First-principles data

crystal & symmetry & functional & remark & K$_{0}$ [GPa] \\
\hline
Pd$_{2}$Cu$_{3}$Ga$_{8}$ & Cmmm & PET-OMat-S (machine-learned potential) & doubtful: it relaxed to a cell whose proportions differ from the given one's by over 8% & 82 \\
Hf$_{2}$Zr$_{2}$CoRuSi$_{4}$ & Cm & MACE-MPA-0 (machine-learned potential) & - & 158 \\
Ta$_{3}$NbNi$_{2}$Si$_{4}$ & Cm & DFT-PBEsol & - & 227 \\
Ru$_{3}$NiAl$_{6}$ & Amm2 & MACE-MPA-0 (machine-learned potential) & - & 171 \\